Relaxed structures from a DFT study of an ordered monolayer of the aminosilane C16H37NSi (O-H* + R-SiMe2(NMe2) → O-SiMe2R* + HNMe2, R = dodecyl) on hydroxylated rutile SnO2(110), with 4.7 terminal OH and 4.7 bridging OH per nm²

They can include metastable forms, forms that only their symmetry keeps from distorting, and reference structures, such as a clean host or a free molecule. Many lattices were held, and may come from another functional. Learned potentials proposed many of the starting structures, and made any amorphous part.

A slab (28 C, 72 H, 54 O, 2 Si and 24 Sn atoms), relaxed in rev-vdW-DF2 with the first 45 atoms held:
180
Lattice="7.8635 5.4987 0 -3.8451 5.4987 0 0 0 54" pbc="T T F"
H -3.019 5.641 1
H -0.397 7.474 1
H 2.224 9.307 1
O -0.925 6.793 1.441
O 1.696 8.625 1.441
O 4.318 10.458 1.441
H 0.099 5.422 1.69
H 2.72 7.255 1.69
H 5.341 9.088 1.69
O 0.629 4.676 2.104
O 3.25 6.509 2.104
O 5.871 8.342 2.104
O 0.581 1.953 3.237
O 3.203 3.786 3.237
O 5.824 5.619 3.237
Sn -1.187 7.276 3.388
Sn 1.434 9.109 3.388
Sn 4.056 10.941 3.388
Sn -0.587 3.626 3.462
Sn 2.034 5.459 3.462
Sn 4.655 7.292 3.462
O -1.748 5.299 3.633
O 0.873 7.132 3.633
O 3.495 8.965 3.633
O 0.795 4.442 4.742
O 3.417 6.274 4.742
O 6.038 8.107 4.742
O -0.051 0.072 5.446
O 2.571 1.905 5.446
O 5.192 3.737 5.446
O -1.353 4.724 6.709
Sn -2.531 6.41 6.744
O 1.268 6.557 6.709
Sn 0.09 8.243 6.744
O 3.89 8.39 6.709
Sn 2.711 10.076 6.744
Sn -1.915 2.737 6.799
Sn 0.706 4.57 6.799
Sn 3.328 6.403 6.799
O 0.138 2.592 6.854
O 2.76 4.425 6.854
O 5.381 6.258 6.854
O -3.81 5.448 8.051
O -1.189 7.281 8.051
O 1.433 9.114 8.051
O 0.651 4.655 8.869
O 3.271 6.489 8.871
O 5.886 8.317 8.872
Sn -0.019 0.026 10.137
Sn 2.604 1.861 10.128
O 0.549 2.003 10.067
Sn 5.226 3.69 10.135
O 3.172 3.84 10.056
O 5.794 5.669 10.064
Sn -0.627 3.687 10.186
O -1.807 5.373 10.241
Sn 2.001 5.523 10.196
O 0.815 7.205 10.232
Sn 4.61 7.345 10.206
O 3.441 9.04 10.242
O -1.868 2.671 11.502
O 0.743 4.529 11.505
O 3.347 6.36 11.53
O -0.114 0.169 12.247
O 2.514 2.007 12.213
O 5.132 3.829 12.217
O -1.438 4.8 13.296
O 3.822 8.482 13.332
O 1.217 6.648 13.384
Sn 1.277 0.987 13.531
Sn 3.883 2.833 13.511
Sn 6.519 4.655 13.544
Sn 0.631 4.67 13.574
Sn 3.256 6.506 13.648
Sn 5.895 8.308 13.567
O 0.122 2.673 13.722
O 5.303 6.283 13.705
O 2.708 4.502 13.821
O -1.153 7.259 14.901
O 1.453 9.095 14.895
O 0.031 0.071 14.983
H -0.614 6.452 15.277
H 2.021 8.338 15.296
O 0.226 5.126 15.529
O 5.71 8.425 15.539
O 3.053 7.11 15.638
H 4.821 8.054 15.756
H -0.367 4.433 15.896
H 0.971 2.59 16.636
Si 0.083 0.284 16.713
H 3.805 4.34 16.735
H 2.034 4.236 16.761
H 5.502 5.545 16.828
H 0.507 7.666 16.946
H -0.743 2.557 17.066
Si 2.757 6.542 17.207
H 2.419 9.487 17.208
C 0.222 2.068 17.254
C 2.903 4.683 17.259
C 6.348 5.073 17.342
H -1.376 5.511 17.343
H -2.191 3.923 17.407
C -2.316 4.991 17.577
C 1.057 7.162 17.754
H 0.424 6.332 18.095
H 5.024 7.288 18.081
H 2.949 4.308 18.295
H 6.259 5.284 18.423
C 3.978 7.337 18.426
H 3.73 8.409 18.499
H 0.474 4.329 18.588
H 1.145 7.883 18.585
C 0.61 2.195 18.749
H -2.495 5.156 18.654
H 1.702 2.057 18.865
C 0.191 3.548 19.314
H 0.138 1.397 19.359
H -0.912 3.581 19.368
H 4.193 5.639 19.77
C 3.859 6.693 19.82
H 2.794 6.654 20.124
H 0.561 6.019 20.218
H 4.468 9.495 20.359
C 0.761 3.93 20.678
H 1.87 3.889 20.651
H 5.727 7.394 20.684
C 4.646 7.403 20.931
C 0.306 5.342 21.054
H -0.8 5.363 21.119
C 4.205 8.843 21.214
H 3.099 8.88 21.298
H 0.442 3.201 21.448
H 0.866 7.954 21.584
H -2.974 5.999 21.9
H 4.539 6.813 21.862
H 1.999 5.829 22.316
C 0.895 5.93 22.333
H -1.937 3.783 22.453
C 0.52 7.405 22.483
H -0.584 7.502 22.483
C 4.827 9.413 22.491
C -3.361 5.388 22.74
H 7.248 5.531 22.736
H 4.976 4.58 22.905
H 0.546 5.359 23.214
H 4.483 8.816 23.358
H 1.208 2.495 23.494
H 3.471 4.18 23.742
H 2.187 7.97 23.743
C 1.085 8.083 23.729
C 4.571 4.068 23.802
H -1.691 5.745 24.072
C -2.786 5.912 24.059
H 5.231 6.74 24.198
C 0.77 1.893 24.312
H -0.323 2.069 24.266
H 0.712 7.566 24.634
H -3.193 5.31 24.896
H 3.666 6.399 24.942
H 1.528 4.474 25.076
H 6.177 4.631 25.143
C 5.081 4.77 25.06
C 4.757 6.265 25.076
C 1.308 2.403 25.65
H 2.399 2.215 25.702
H -0.047 4.086 25.78
C 1.04 3.89 25.879
H 4.643 4.285 25.954
C 5.209 6.977 26.349
H 4.984 8.056 26.313
H 0.859 1.815 26.475
H 6.296 6.867 26.5
H 1.819 6.488 26.65
C 1.523 4.406 27.234
H 4.706 6.559 27.237
H 2.602 4.187 27.342
H 0.209 6.146 27.325
C 1.282 5.905 27.417
H 1.016 3.844 28.04
H 1.621 6.256 28.403

A slab (28 C, 72 H, 54 O, 2 Si and 24 Sn atoms), relaxed in rev-vdW-DF2 with the first 45 atoms held:
180
Lattice="-9.0874 1.8329 0 1.2239 -7.3316 0 0 0 54" pbc="T T F"
H -7.037 -5.356 1
H -4.416 -3.524 1
H -1.795 -1.691 1
O -4.943 -4.205 1.441
O -2.322 -2.372 1.441
O -8.788 1.294 1.441
H -3.92 -5.576 1.69
H -1.299 -3.743 1.69
H -7.765 -0.077 1.69
O -3.39 -6.321 2.104
O -0.769 -4.488 2.104
O -7.235 -0.822 2.104
O -7.282 -3.546 3.237
O -4.661 -1.713 3.237
O -2.04 0.12 3.237
Sn -5.205 -3.722 3.388
Sn -2.584 -1.889 3.388
Sn -9.05 1.777 3.388
Sn -1.984 -5.538 3.462
Sn -8.45 -1.872 3.462
Sn -5.829 -0.04 3.462
O -5.766 -5.699 3.633
O -3.145 -3.866 3.633
O -0.524 -2.033 3.633
O -0.602 -4.723 4.742
O -7.068 -1.057 4.742
O -4.447 0.776 4.742
O 1.173 -7.26 5.446
O -5.293 -3.594 5.446
O -2.672 -1.761 5.446
Sn -6.549 -4.588 6.744
O -2.75 -4.44 6.709
Sn -3.928 -2.755 6.744
O -0.129 -2.607 6.709
Sn -1.307 -0.922 6.744
O -6.595 1.058 6.709
Sn -0.691 -4.594 6.799
Sn -7.157 -0.928 6.799
Sn -4.536 0.904 6.799
O -1.259 -6.572 6.854
O -7.725 -2.907 6.854
O -5.104 -1.074 6.854
O -5.207 -3.717 8.051
O -2.586 -1.884 8.051
O -9.052 1.782 8.051
O -3.372 -6.325 8.878
O -0.765 -4.516 8.878
O -7.223 -0.836 8.872
O -4.695 -1.65 10.04
O -2.081 0.168 10.05
Sn 1.196 -7.304 10.118
Sn -5.266 -3.629 10.122
O -7.32 -3.491 10.052
Sn -2.647 -1.804 10.135
O -5.831 -5.615 10.242
Sn -2.031 -5.481 10.231
Sn 0.581 -3.652 10.194
O -0.591 -1.961 10.242
Sn -5.864 0.037 10.198
O -3.207 -3.786 10.265
O -0.658 -4.662 11.542
O -7.114 -0.991 11.487
O -4.501 0.856 11.557
O 1.071 -7.146 12.191
O -5.353 -3.462 12.2
O -2.776 -1.635 12.236
O -0.239 -2.535 13.258
O -6.651 1.16 13.252
Sn -6.606 -4.504 13.466
O -2.798 -4.354 13.459
Sn -3.989 -2.669 13.539
Sn -7.239 -0.812 13.529
Sn -1.365 -0.839 13.519
Sn -3.406 -6.328 13.696
Sn -0.744 -4.51 13.659
O -7.755 -2.822 13.73
O -5.171 -1 13.833
O -1.334 -6.51 13.865
O -5.208 -3.739 14.86
O -2.574 -1.887 14.94
O -9.046 1.804 14.852
H -8.469 0.983 15.212
H -4.674 -4.544 15.255
H -2.052 -2.614 15.395
O -7.7 -0.257 15.432
O -3.932 -5.856 15.629
O -0.781 -4.016 15.664
H -8.422 -0.885 15.686
H -6.826 -3.158 16.288
H -6.653 -5.133 16.981
Si -0.084 -4.51 17.131
C -7.309 -2.639 17.122
H -6.928 -1.615 17.147
H -1.439 -6.61 17.242
Si -4.306 -5.957 17.269
H 0.284 -6.894 17.395
H -5.135 -1.041 17.428
H -2.629 -4.132 17.504
H -4.284 -3.529 17.646
C -0.531 -6.228 17.729
C -6.135 -5.815 17.664
H -7.89 0.561 17.666
C -3.609 -4.352 17.938
H -0.907 -2.265 17.867
H -7.004 -3.14 18.056
C -4.935 -0.198 18.116
H -3.851 -0.21 18.269
C -0.556 -3.178 18.374
H -6.213 -5.376 18.677
H -3.528 -4.336 19.038
H 0.331 -2.903 18.969
H -1.339 -3.48 19.078
H -2.229 -1.068 19.206
C -0.642 -6.281 19.274
H -5.487 -2.574 19.25
H -6.728 -0.375 19.359
C -5.632 -0.45 19.469
H -1.634 -5.904 19.586
H 0.093 -5.596 19.743
H -0.587 -0.638 19.66
C -1.646 -0.359 19.821
C -5.301 -1.827 20.04
H -5.351 0.341 20.195
H -4.221 -1.895 20.258
H -6.313 -4.307 20.726
H -2.264 -2.693 20.829
H -7.175 -2.023 21.119
C -6.097 -2.234 21.279
C -2.014 -0.606 21.286
H -3.074 -0.328 21.453
H -4.827 -3.951 21.611
C -5.91 -3.722 21.579
H -0.726 -2.321 21.597
C -1.808 -2.086 21.634
H -1.418 0.04 21.959
H -2.684 -4.59 22.249
H -5.793 -1.625 22.153
H -8.067 1.084 22.184
C -6.559 -4.218 22.867
H -7.638 -3.962 22.864
H -5.307 -5.972 23.009
C -6.387 -5.726 23.049
C -2.391 -2.57 22.96
H -3.467 -2.31 23.003
H -1.148 -4.339 23.077
C -2.225 -4.084 23.123
H -8.465 -0.964 23.608
H -4.309 0.663 23.631
H -6.123 -3.683 23.733
H -1.916 -2.044 23.808
C -8.202 1.051 24.344
C -2.827 -4.663 24.404
H -3.908 -4.425 24.444
H -6.919 -0.686 24.41
H -0.196 -0.544 24.389
H -1.55 -6.409 24.463
C -2.632 -6.176 24.515
C -8.001 -0.459 24.477
H 0.255 -4.888 24.995
H -4.674 -1.46 25.008
H -6.518 -5.765 25.21
H -2.374 -4.167 25.284
H -7.272 -2.793 25.771
H -0.553 -2.662 25.844
H -3.133 -1.177 25.82
C -8.559 -1.057 25.767
C -4.439 0.543 25.789
H -5.524 0.759 25.839
C -8.351 -2.569 25.863
C -4.217 -0.967 25.887
H -8.085 -0.562 26.638
H -2.765 -6.296 26.672
H 0.334 -6.101 27.182
C 0.196 -5.008 27.157
H -4.626 -2.671 27.197
C -4.777 -1.58 27.17
H -0.881 -4.802 27.272
H -5.858 -1.388 27.262
H 0.709 -4.585 28.037
H -4.288 -1.15 28.059

A slab (12 H, 54 O and 24 Sn atoms), relaxed in rev-vdW-DF2 with the first 45 atoms held:
90
Lattice="-9.0874 1.8329 0 1.2239 -7.3316 0 0 0 54" pbc="T T F"
H -7.037 -5.356 1
H -4.416 -3.523 1
H -1.795 -1.691 1
O -4.943 -4.205 1.441
O -2.322 -2.372 1.441
O -8.788 1.294 1.441
H -3.92 -5.576 1.69
H -1.298 -3.743 1.69
H -7.765 -0.077 1.69
O -3.39 -6.321 2.104
O -0.769 -4.488 2.104
O -7.235 -0.822 2.104
O -7.282 -3.546 3.237
O -4.661 -1.713 3.237
O -2.04 0.12 3.237
Sn -5.205 -3.722 3.388
Sn -2.584 -1.889 3.388
Sn -9.05 1.777 3.388
Sn -1.984 -5.538 3.462
Sn -8.45 -1.872 3.462
Sn -5.829 -0.04 3.462
O -5.766 -5.698 3.633
O -3.145 -3.866 3.633
O -0.524 -2.033 3.633
O -0.602 -4.723 4.742
O -7.068 -1.057 4.742
O -4.447 0.776 4.742
O 1.173 -7.26 5.446
O -5.293 -3.594 5.446
O -2.672 -1.761 5.446
Sn -6.549 -4.588 6.744
O -2.75 -4.44 6.709
Sn -3.928 -2.755 6.744
O -0.129 -2.607 6.709
Sn -1.307 -0.922 6.744
O -6.595 1.058 6.709
Sn -0.691 -4.594 6.799
Sn -7.157 -0.928 6.799
Sn -4.536 0.904 6.799
O -1.259 -6.572 6.854
O -7.725 -2.907 6.854
O -5.104 -1.074 6.854
O -5.207 -3.717 8.051
O -2.586 -1.884 8.051
O -9.052 1.782 8.051
O -3.376 -6.338 8.872
O -0.755 -4.505 8.872
O -7.221 -0.839 8.872
O -7.318 -3.493 10.05
O -4.696 -1.66 10.05
O -2.075 0.173 10.05
Sn 1.201 -7.303 10.131
Sn -5.266 -3.637 10.131
Sn -2.644 -1.804 10.131
O -5.828 -5.623 10.247
Sn -2.027 -5.477 10.197
O -3.207 -3.79 10.246
Sn 0.595 -3.644 10.198
O -0.585 -1.957 10.246
Sn -5.872 0.021 10.197
O -0.65 -4.655 11.517
O -7.116 -0.989 11.517
O -4.495 0.844 11.516
O 1.091 -7.143 12.219
O -5.376 -3.477 12.218
O -2.754 -1.644 12.218
O -2.817 -4.358 13.312
O -0.196 -2.524 13.313
O -6.662 1.141 13.312
Sn -6.602 -4.511 13.525
Sn -3.981 -2.679 13.524
Sn -1.36 -0.846 13.525
Sn -3.381 -6.331 13.599
Sn -0.76 -4.498 13.599
Sn -7.226 -0.832 13.599
O -1.306 -6.503 13.795
O -7.773 -2.837 13.795
O -5.151 -1.004 13.795
O -5.191 -3.735 14.903
O -2.57 -1.903 14.903
O -9.036 1.763 14.903
H -4.644 -4.506 15.312
H -2.023 -2.674 15.313
H -8.489 0.993 15.313
O -3.667 -5.805 15.57
O -1.046 -3.973 15.57
O -7.511 -0.306 15.57
H -1.575 -4.665 16.023
H -8.039 -0.998 16.025
H -5.42 0.834 16.023

A slab (28 C, 72 H, 54 O, 2 Si and 24 Sn atoms), relaxed in rev-vdW-DF2 with the first 45 atoms held:
180
Lattice="7.8635 5.4987 0 -3.8451 5.4987 0 0 0 54" pbc="T T F"
H -3.019 5.641 1
H -0.397 7.474 1
H 2.224 9.307 1
O -0.925 6.793 1.441
O 1.696 8.625 1.441
O 4.318 10.458 1.441
H 0.099 5.422 1.69
H 2.72 7.255 1.69
H 5.341 9.088 1.69
O 0.629 4.676 2.104
O 3.25 6.509 2.104
O 5.871 8.342 2.104
O 0.581 1.953 3.237
O 3.203 3.786 3.237
O 5.824 5.619 3.237
Sn -1.187 7.276 3.388
Sn 1.434 9.109 3.388
Sn 4.056 10.941 3.388
Sn -0.587 3.626 3.462
Sn 2.034 5.459 3.462
Sn 4.655 7.292 3.462
O -1.748 5.299 3.633
O 0.873 7.132 3.633
O 3.495 8.965 3.633
O 0.795 4.442 4.742
O 3.417 6.274 4.742
O 6.038 8.107 4.742
O -0.051 0.072 5.446
O 2.571 1.905 5.446
O 5.192 3.737 5.446
O -1.353 4.724 6.709
Sn -2.531 6.41 6.744
O 1.268 6.557 6.709
Sn 0.09 8.243 6.744
O 3.89 8.39 6.709
Sn 2.711 10.076 6.744
Sn -1.915 2.737 6.799
Sn 0.706 4.57 6.799
Sn 3.328 6.403 6.799
O 0.138 2.592 6.854
O 2.76 4.425 6.854
O 5.381 6.258 6.854
O -3.81 5.448 8.051
O -1.189 7.281 8.051
O 1.433 9.114 8.051
O 0.647 4.657 8.87
O 3.272 6.491 8.871
O 5.885 8.32 8.873
Sn -0.017 0.025 10.139
Sn 2.603 1.861 10.126
O 0.548 2.002 10.066
Sn 5.225 3.696 10.136
O 3.171 3.838 10.052
O 5.798 5.673 10.061
Sn -0.629 3.685 10.189
O -1.806 5.373 10.245
Sn 1.999 5.523 10.193
O 0.816 7.208 10.242
Sn 4.613 7.349 10.208
O 3.44 9.041 10.243
O -1.871 2.679 11.516
O 0.743 4.522 11.504
O 3.363 6.341 11.521
O 2.502 2.014 12.21
O 5.129 3.856 12.217
O -0.11 0.172 12.251
O -1.433 4.816 13.324
O 1.224 6.649 13.339
O 3.796 8.47 13.288
Sn 1.271 1.006 13.536
Sn 3.893 2.827 13.494
Sn 0.632 4.675 13.572
Sn 6.527 4.658 13.553
Sn 3.262 6.489 13.627
Sn 5.868 8.336 13.59
O 5.32 6.296 13.744
O 0.098 2.687 13.769
O 2.712 4.491 13.789
O -1.146 7.274 14.896
O 1.454 9.079 14.894
O 0.05 0.087 14.981
H -0.592 6.478 15.276
H 2 8.325 15.308
O 0.341 5.225 15.519
O 5.473 8.569 15.529
O 3.068 7.019 15.629
H 4.674 8.018 15.721
H -0.101 4.527 16.046
H 2.405 4.037 16.344
H -0.936 2.529 16.608
Si 0.142 0.301 16.714
H 0.86 2.651 16.801
H 5.65 5.11 16.812
C -0.051 2.109 17.101
H -1.705 4.406 17.07
H 0.578 7.461 17.128
H 3.964 4.112 17.189
C 2.932 4.483 17.195
Si 2.849 6.353 17.169
H 2.872 9.228 17.153
C 6.565 4.802 17.333
H -1.381 6.114 17.458
C -2.103 5.291 17.578
C 1.216 6.97 17.877
H 5.187 6.976 17.974
H 2.456 4.123 18.125
H -0.167 2.217 18.192
H 0.646 6.117 18.272
H 6.405 4.944 18.414
C 4.159 7.013 18.369
H 3.944 8.081 18.545
H 1.375 7.685 18.703
C -2.284 4.955 19.09
H 1.762 2.319 19.194
H -1.893 3.935 19.262
H -3.354 4.9 19.361
H 4.535 5.248 19.586
C 4.077 6.246 19.708
H -0.537 5.986 19.886
H 3.018 6.052 19.974
C -1.617 5.903 20.094
C 1.607 1.797 20.154
H 0.509 1.692 20.276
H 1.388 4.559 20.549
H 3.709 8.851 20.504
H 5.741 7.32 20.605
C 4.725 6.981 20.891
H 3.209 2.906 21.108
H -1.693 5.445 21.097
C 2.142 2.666 21.29
C 3.897 8.177 21.359
C 1.35 3.958 21.479
H 0.28 3.709 21.63
H 4.862 6.28 21.737
H 2.9 7.821 21.681
H 7.646 5.412 21.83
H 1.034 6.689 21.989
H 2.118 2.09 22.236
H -2.272 3.703 22.235
H 2.908 5.063 22.492
C 4.535 8.986 22.487
C 1.846 4.795 22.656
C 3.797 10.298 22.754
C 1.038 6.067 22.905
H 2.732 10.083 22.965
H -0.022 5.801 23.087
H -0.29 2.066 23.219
H 4.699 3.31 23.393
H 4.568 8.38 23.413
H 1.834 4.172 23.572
H -2.409 5.816 23.707
C -3.481 5.618 23.903
H 2.64 7.108 23.918
C -0.366 1.443 24.131
C 1.567 6.885 24.082
H 6.418 6.742 24.271
C 0.815 8.194 24.314
H -0.259 7.98 24.483
H -0.53 4.165 24.653
H -3.508 5.018 24.833
H 4.496 5.447 24.796
H 1.527 6.27 25.001
H 1.238 2.436 25.191
C 0.159 2.229 25.331
H 2.437 9.204 25.319
C 1.362 9.003 25.49
C -0.582 3.544 25.569
H -1.657 3.334 25.73
C 4.463 4.822 25.704
H 3.401 4.642 25.938
H -0.746 6.295 26.084
H 0.089 1.6 26.239
H 1.309 8.39 26.408
H 4.895 5.407 26.532
H 1.036 4.548 26.588
C -0.038 4.343 26.754
C -0.785 5.656 26.982
H -1.849 5.473 27.206
H -0.089 3.72 27.666
H -0.359 6.229 27.82

A slab (14 C, 38 H, 36 O, 1 Si and 16 Sn atoms), relaxed in rev-vdW-DF2 with the first 30 atoms held:
105
Lattice="-6.4663 3.6658 0 -5.2423 -3.6658 0 0 0 54" pbc="T T F"
H -10.882 0.142 1
H -8.261 1.975 1
O -8.788 1.294 1.441
O -6.167 3.127 1.441
H -7.765 -0.077 1.69
H -5.144 1.756 1.69
O -7.235 -0.822 2.104
O -4.614 1.011 2.104
O -4.661 -1.713 3.237
O -2.04 0.12 3.237
Sn -9.05 1.777 3.388
Sn -6.429 3.61 3.388
Sn -5.829 -0.04 3.462
Sn -3.208 1.793 3.462
O -9.611 -0.2 3.633
O -6.99 1.633 3.633
O -7.068 -1.057 4.742
O -4.447 0.776 4.742
O -5.293 -3.594 5.446
O -2.672 -1.761 5.446
O -9.216 -0.775 6.709
Sn -10.395 0.911 6.744
O -6.595 1.058 6.709
Sn -7.773 2.744 6.744
Sn -7.157 -0.928 6.799
Sn -4.536 0.904 6.799
O -5.104 -1.074 6.854
O -2.483 0.759 6.854
O -9.052 1.782 8.051
O -6.431 3.615 8.051
O -7.219 -0.837 8.873
O -4.6 0.994 8.877
O -4.695 -1.657 10.05
Sn -5.262 -3.635 10.127
Sn -2.643 -1.801 10.13
O -2.072 0.173 10.053
Sn -8.488 -1.81 10.197
Sn -5.875 0.022 10.208
O -7.052 1.711 10.245
O -9.67 -0.122 10.254
O -7.113 -1.001 11.526
O -4.491 0.851 11.517
O -5.364 -3.479 12.214
O -2.765 -1.633 12.22
O -6.68 1.134 13.262
O -9.263 -0.68 13.365
Sn -3.98 -2.676 13.526
Sn -1.358 -0.842 13.512
Sn -7.218 -0.835 13.631
Sn -4.614 1.009 13.585
O -5.145 -1.003 13.796
O -2.538 0.832 13.804
O -9.034 1.773 14.908
O -6.414 3.59 14.889
H -8.485 1.028 15.33
H -5.868 2.779 15.27
O -5.055 1.488 15.531
O -7.397 -0.283 15.606
H -5.739 0.833 15.819
H -3.112 0.449 16.556
H -1.34 0.436 16.818
Si -7.486 -0.948 17.16
H -9.816 -0.258 17.167
C -2.298 0.851 17.173
H -5.029 -0.851 17.693
C -9.017 -0.162 17.926
H -8.845 0.927 18.047
C -5.953 -0.412 18.107
H -5.833 0.683 18.128
H -2.452 0.509 18.21
H -6.32 3.124 18.587
C -9.534 -0.766 19.245
H -6.042 -0.753 19.155
H -4.244 1.796 19.204
C -10.981 -0.343 19.509
H -4.554 -2.91 19.648
H -1.919 -0.824 19.758
H -8.883 -0.464 20.088
H -6.393 1.537 20.55
C -1.452 -0.6 20.736
C -6.452 2.635 20.674
H -4.162 -0.878 20.795
H -1.501 0.503 20.846
H -5.944 2.865 21.631
H -8.771 1.32 21.684
C -2.301 -1.249 21.825
H -6.502 -0.965 21.772
C -3.739 -0.726 21.808
H -3.729 0.371 21.963
H -4.691 -2.467 22.674
H -8.848 -1.042 22.712
C -4.664 -1.373 22.838
H -1.848 -1.069 22.82
C -6.089 -0.818 22.791
H -6.061 0.277 22.948
H -7.059 -2.548 23.659
C -8.458 -0.898 23.738
C -7.034 -1.452 23.811
H -4.246 -1.229 23.853
H -8.431 0.195 23.899
H -4.229 1.036 24.597
H -5.191 2.533 24.649
C -4.171 2.127 24.743
H -6.632 -1.294 24.83
H -9.077 -1.361 25.777

A slab (14 C, 38 H, 36 O, 1 Si and 16 Sn atoms), relaxed in rev-vdW-DF2 with the first 30 atoms held:
105
Lattice="5.2423 3.6658 0 -3.8451 5.4987 0 0 0 54" pbc="T T F"
H -3.019 5.641 1
H -0.397 7.474 1
O -0.925 6.793 1.441
O 1.696 8.625 1.441
H 0.099 5.422 1.69
H 2.72 7.255 1.69
O 0.629 4.676 2.104
O 3.25 6.509 2.104
O 0.581 1.953 3.237
O 3.203 3.786 3.237
Sn -1.187 7.276 3.388
Sn 1.435 9.109 3.388
Sn -0.587 3.626 3.462
Sn 2.034 5.459 3.462
O -1.748 5.299 3.633
O 0.874 7.132 3.633
O 0.795 4.442 4.742
O 3.417 6.274 4.742
O -0.051 0.072 5.446
O 2.571 1.905 5.446
O -1.353 4.724 6.709
Sn -2.531 6.41 6.744
O 1.268 6.557 6.709
Sn 0.09 8.243 6.744
Sn -1.915 2.737 6.799
Sn 0.706 4.57 6.799
O 0.138 2.592 6.854
O 2.76 4.425 6.854
O -3.81 5.448 8.051
O -1.189 7.281 8.051
O 0.649 4.663 8.873
O 3.261 6.491 8.876
O 0.548 2.006 10.036
Sn -0.017 0.03 10.126
Sn 2.598 1.865 10.133
O 3.171 3.842 10.062
Sn -0.623 3.688 10.191
O -1.803 5.375 10.249
Sn 1.99 5.521 10.214
O 0.811 7.209 10.246
O -1.864 2.689 11.519
O 0.744 4.497 11.525
O -0.109 0.192 12.21
O 2.47 2.026 12.222
O 1.185 6.633 13.241
O -1.398 4.824 13.389
Sn 1.257 0.996 13.541
Sn 3.892 2.823 13.496
Sn 0.651 4.666 13.627
Sn 3.25 6.512 13.591
O 0.082 2.671 13.827
O 2.723 4.495 13.769
O -1.152 7.277 14.905
O 1.434 9.096 14.892
H -0.597 6.533 15.319
H 1.975 8.282 15.276
O 2.761 6.979 15.527
O 0.519 5.232 15.607
H 2.055 6.327 15.779
H 1.044 2.286 16.637
H -0.741 2.39 16.679
C 0.184 2.733 17.157
Si 0.323 4.594 17.167
H -2.104 5.23 17.294
H 3.457 3.858 17.578
C -1.181 5.485 17.838
H -1.028 6.575 17.772
H 2.25 6.002 18.022
H 0.203 2.36 18.195
C 1.776 5.044 18.304
C 2.839 3.951 18.494
H 2.343 2.973 18.626
H -1.332 5.246 18.901
H 1.376 8.282 18.931
H 1.297 5.243 19.287
H -0.941 1.459 19.585
C 3.753 4.172 19.7
C 0.906 8.529 19.903
H -1.886 3.683 20.148
H 0.365 7.614 20.218
H 3.133 4.293 20.61
H -2.696 6.095 20.561
C -3.238 5.193 20.912
H 0.419 3.12 21.11
C -2.234 4.061 21.128
H -0.568 5.386 21.507
H 2.506 6.865 21.609
H -3.689 5.478 21.881
C -1.028 4.486 21.965
C 0.037 3.4 22.112
H 2.664 2.434 22.201
H -0.426 2.483 22.526
H 1.681 4.729 22.574
C 1.206 3.824 23.001
H -1.371 4.804 22.969
C 2.264 2.738 23.189
H 1.025 7.22 23.35
H 1.789 1.832 23.613
H 3.906 4.063 23.651
H 0.817 4.128 23.992
C 3.419 3.173 24.091
C 0.609 7.568 24.309
H 0.156 6.694 24.806
H 1.448 7.912 24.935
H 3.014 3.501 25.066

A slab (8 H, 36 O and 16 Sn atoms), relaxed in rev-vdW-DF2 with the first 30 atoms held:
60
Lattice="5.2423 3.6658 0 -3.8451 5.4987 0 0 0 54" pbc="T T F"
H -3.019 5.641 1
H -0.397 7.474 1
O -0.925 6.792 1.441
O 1.696 8.625 1.441
H 0.099 5.422 1.69
H 2.72 7.255 1.69
O 0.628 4.676 2.104
O 3.25 6.509 2.104
O 0.581 1.953 3.237
O 3.202 3.786 3.237
Sn -1.187 7.276 3.388
Sn 1.435 9.109 3.388
Sn -0.587 3.626 3.462
Sn 2.034 5.459 3.462
O -1.748 5.299 3.633
O 0.874 7.132 3.633
O 0.795 4.442 4.742
O 3.417 6.274 4.742
O -0.051 0.072 5.446
O 2.571 1.905 5.446
O -1.353 4.724 6.709
Sn -2.531 6.41 6.744
O 1.269 6.557 6.709
Sn 0.09 8.243 6.744
Sn -1.915 2.737 6.799
Sn 0.706 4.57 6.799
O 0.138 2.592 6.854
O 2.759 4.425 6.854
O -3.81 5.448 8.051
O -1.189 7.281 8.051
O -1.977 2.827 8.873
O 0.644 4.66 8.873
Sn -0.02 0.029 10.132
Sn 2.601 1.863 10.132
O 0.549 2.006 10.052
O 3.17 3.839 10.053
Sn -0.627 3.687 10.198
O -1.807 5.375 10.247
Sn 1.994 5.52 10.199
O 0.814 7.208 10.248
O -1.872 2.677 11.518
O 0.749 4.51 11.518
O -0.129 0.188 12.22
O 2.491 2.021 12.22
O -1.417 4.807 13.315
O 1.204 6.64 13.314
Sn 1.264 0.988 13.527
Sn 3.885 2.821 13.526
Sn -1.981 2.834 13.6
Sn 0.64 4.667 13.6
O 0.093 2.663 13.796
O 2.715 4.496 13.795
O -3.792 5.429 14.905
O -1.17 7.262 14.905
H -3.244 4.658 15.314
H -0.622 6.491 15.314
O -2.269 3.358 15.571
O 0.355 5.194 15.571
H -0.17 4.501 16.026
H 2.443 6.331 16.023
